Na2CdPb (110) (F-43m, no. 216), 5.3 Å thick film; DFT (PBE); surface energy 0.28 J/m2
MgCd3S2Se2 (Cm), (010) surface, 8.4 Å film; DFT (PBEsol); surface energy 0.40 J/m2
Ir2SbAsS2 (P21), (001) surface, 17.7 Å film; DFT (PBEsol); surface energy 1.41 J/m2
FePtSi4 (11-20) (R-3m, no. 166), 7.6 Å thick film; DFT (PBE) (remark: doubtful: it includes the strain energy of another functional's geometry); surface energy 1.38 J/m2
MnCoPd2 (110) (Pmmm, no. 47), 8.9 Å thick film; PET-OMat-S (machine-learned potential); surface energy 1.43 J/m2
laurionite-type HPbOBr (100), 10.9 Å thick film; optB86b-vdW (remark: doubtful: it includes the strain energy of another functional's geometry); surface energy 0.49 J/m2
Ga3Sn (010) (Cm, no. 8), 7.8 Å thick film; PET-OMat-S (machine-learned potential); surface energy 0.22 J/m2
PbSnSTe (11-20) (R3m, no. 160), 8.6 Å thick film; PET-OMat-S (machine-learned potential); surface energy 0.16 J/m2
ZrTiN2 (11-20) (R-3m, no. 166), 9.3 Å thick film; DFT (PBEsol); surface energy 2.79 J/m2
beta-trisilicon tetranitride (0001) (P6_3/m, no. 176), 7.3 Å thick film; RPBE (remark: doubtful: it includes the strain energy of another functional's geometry); surface energy 2.50 J/m2; vs lab value: Si3N4 (phase not stated): mean surface energy 1.8 J/m² (clean powder)
TeSe (110) (P4/mmm, no. 123), 11.5 Å thick film; PW91 (remark: doubtful: it includes the strain energy of another functional's geometry); surface energy 0.11 J/m2
rock-salt indium mononitride (001) (Fm-3m, no. 225), 4.6 Å thick film; DFT (PBE) (remark: doubtful: it includes the strain energy of another functional's geometry); surface energy 0.67 J/m2